Simulation summary

Compound & System & Method & Remark & Result \\
\hline
a-Al$_{2}$O$_{3}$ slab with 7.2 surface OH per nm² & reaction APTES → C9H22NO3Si* + H* (by N-H scission; APTES = (3-aminopropyl)triethoxysilane), 1.11 nm² slab cell, gas phase at 10 Pa & transition-state theory on optB88-vdW//r2SCAN+rVV10 & r2SCAN+rVV10 missed its lab check on sticking probabilities; crowded by its periodic images; one patch of a glass that a learned potential made; the slab has a lower form; with estimated vibrations & log10 k$_{fwd}$ (k$_{fwd}$ in s⁻¹, adsorbed reactant) at 250 °C -2.1 \\
amorphous Si3N4 with 4.3 NH2 and 4.3 NH per nm² & reaction [C2H3O2]* + HfCpCl3 → Cl* + [C2H3O2]Hf(C5H5)Cl2 (HfCpCl3 = trichloro(cyclopentadienyl)hafnium) at a full inhibitor layer of acetic acid (bound by AcOH + NH2* → C2H3O2* + NH3; 4.3 per nm²), less one molecule per cell,, 1.16 nm² cell, gas at 10 Pa & transition-state theory on HSE06-D3(BJ)//r2SCAN+rVV10 & not checked against measurements; its edge-sharing tetrahedra may be unusually reactive; one patch of a glass that a learned potential made; the slab has a lower form; with estimated vibrations & log10 k$_{fwd}$ (k$_{fwd}$ in s⁻¹, adsorbed reactant) at 250 °C -7.8 \\
amorphous SiO2 with 4.1 OH per nm² & reaction Ru(tmm)(CO)3 → Ru(tmm)(CO)2* + CO (Ru(tmm)(CO)3 = tricarbonyl(trimethylenemethane)ruthenium) at a full inhibitor layer of methanesulfonic acid (bound by MeSO3H + OH* → CH3SO3* + H2O; 3.4 per nm²), 1.45 nm² cell, gas at 10 Pa & transition-state theory on rev-vdW-DF2//r2SCAN+rVV10 & not checked against measurements; from a constrained structure, not a true saddle; one patch of a glass that a learned potential made; the constraint may raise the top; the slab has a lower form; with estimated vibrations & log10 k$_{fwd}$ (k$_{fwd}$ in s⁻¹, adsorbed reactant) at 250 °C -19.7 \\
a-HfO$_{2}$ slab with 6.7 surface OH per nm² & reaction O-H* + HfCp2Me2 → O-Hf(C5H5)Me2* + CpH (HfCp2Me2 = bis(cyclopentadienyl)dimethylhafnium) at a full inhibitor layer of bis(dimethylamino)dimethylsilane (bound by SiMe2(NMe2)2 + H* → SiC4H12N* + C2H7N; 1.7 per nm²), less one molecule per cell,, 1.19 nm² slab cell, gas phase at 10 Pa & transition-state theory on HSE06-D3(BJ)//r2SCAN+rVV10 & not checked against measurements; from a constrained structure, not a true saddle; one patch of a glass that a learned potential made; with estimated vibrations & log10 k$_{fwd}$ (k$_{fwd}$ in s⁻¹, adsorbed reactant) at 250 °C -7.4 \\
bare Mo(110) & reaction SiH2(NEt2)2 → SiH(NEt2)2* + H* (SiH2(NEt2)2 = bis(diethylamino)silane) at a full inhibitor layer of butanethiol (bound by BuSH → C4H9S* + ½ H2; 5.9 per nm²), less one molecule per cell,, 1.54 nm² cell, gas at 10 Pa & transition-state theory on rev-vdW-DF2//r2SCAN+rVV10 & not checked against measurements; from a constrained structure, not a true saddle; with estimated vibrations & log10 k$_{fwd}$ (k$_{fwd}$ in s⁻¹, adsorbed reactant) at 250 °C -37.9 \\
bare TiN(100) & reaction toluidine → C7H8N* + H* (by C-H scission, with the H going to the surface's N; toluidine = p-toluidine), 1.16 nm² cell, gas at 10 Pa & transition-state theory on optB88-vdW//r2SCAN+rVV10 & r2SCAN+rVV10 missed its lab check on sticking probabilities; with estimated vibrations & log10 k$_{fwd}$ (k$_{fwd}$ in s⁻¹, adsorbed reactant) at 250 °C 1.3 \\
amorphous TiO2 with 4.1 OH per nm² & reaction [C4H10O3P]H* + Hf(NMe2)4 → [C4H10O3P]Hf(NMe2)3* + HNMe2 (Hf(NMe2)4 = tetrakis(dimethylamido)hafnium) at a full inhibitor layer of butylphosphonic acid (bound by BuPO3H2 + OH* → PC4H10O3* + H2O; 3.4 per nm²), 1.46 nm² cell, gas at 10 Pa & transition-state theory on HSE06-D3(BJ)//r2SCAN+rVV10 & not checked against measurements; from a constrained structure, not a true saddle; one patch of a glass that a learned potential made; with estimated vibrations & log10 k$_{fwd}$ (k$_{fwd}$ in s⁻¹, adsorbed reactant) at 250 °C 9.6; log10 of the backward rate constant (s⁻¹) at 250 °C 4.0; base-10 logarithm of the reactive sticking coefficient, 250 °C -0.5 \\
Si0.5Ge0.5(100)-(2×1), with one Cl on each dimer atom & reaction Ge2H6 → GeH2(GeH3)* + H*, 1.22 nm² cell, gas at 10 Pa & transition-state theory on rev-vdW-DF2//r2SCAN+rVV10 & this method missed its lab check on sticking probabilities; a lower, reacted state exists; one random arrangement of the alloy; with estimated vibrations & log10 k$_{fwd}$ (k$_{fwd}$ in s⁻¹, adsorbed reactant) at 250 °C -2.7 \\
clean (0001) surface of ruthenium & reaction Hf(NEtMe)4 → C12H31HfN4* + H* (by C-H scission; Hf(NEtMe)4 = tetrakis(ethylmethylamido)hafnium) at a full inhibitor layer of acetylacetone (enol) (bound by Hacac → C5H7O2* + ½ H2; 2.5 per nm²), 1.57 nm² slab cell, gas phase at 10 Pa & transition-state theory on rev-vdW-DF2//r2SCAN+rVV10 & not checked against measurements; an unconfirmed saddle; the inhibitors move aside, over an unknown barrier; with estimated vibrations & log10 k$_{fwd}$ (k$_{fwd}$ in s⁻¹, adsorbed reactant) at 250 °C -5.4 \\
clean (110) surface of tungsten & reaction SiMe3Cl → SiC3H9* + Cl* (SiMe3Cl = chlorotrimethylsilane), 1.13 nm² slab cell, gas phase at 10 Pa & transition-state theory on rev-vdW-DF2//r2SCAN+rVV10 & this method missed its lab check on sticking probabilities; with estimated vibrations & log10 k$_{fwd}$ (k$_{fwd}$ in s⁻¹, adsorbed reactant) at 250 °C 7.4 \\
hydroxylated m-ZrO$_{2}$($\bar{1}$11) with 4.5 bridging OH/nm² & reaction MoCl5 → MoCl4* + Cl* at a full inhibitor layer of butanethiol (bound by BuSH + OH* → C4H9S* + H2O; 3.0 per nm²), less one molecule per cell,, 1.33 nm² slab cell, gas phase at 10 Pa & transition-state theory on HSE06-D3(BJ)//r2SCAN+rVV10 & not checked against measurements; from a constrained structure, not a true saddle; the true top may be higher; with estimated vibrations & log10 k$_{fwd}$ (k$_{fwd}$ in s⁻¹, adsorbed reactant) at 400 °C 5.1 \\
amorphous Ta2O5 with 4.7 OH per nm² & reaction MoCl5 → MoCl4* + Cl* at a full inhibitor layer of (dimethylamino)trimethylsilane (bound by SiMe3(NMe2) + H* → SiC3H9* + C2H7N; 3.9 per nm²), 1.27 nm² cell, gas at 10 Pa & transition-state theory on HSE06-D3(BJ)//r2SCAN+rVV10 & not checked against measurements; from a constrained structure, not a true saddle; includes a rearrangement of the surface; one patch of a glass that a learned potential made; the slab has a lower form; with estimated vibrations & log10 k$_{fwd}$ (k$_{fwd}$ in s⁻¹, adsorbed reactant) at 400 °C -13.0 \\